DFT results

Task: estimate the PBEsol result for Pb5CdSe6 (C2/m).
Answer: formation energy per atom -0.52 eV atom⁻¹

Task: estimate the RPA@r²SCAN result for cubic nickel monogermanide (NiGe) (F-43m).
Answer: formation energy per atom 0.45 eV atom⁻¹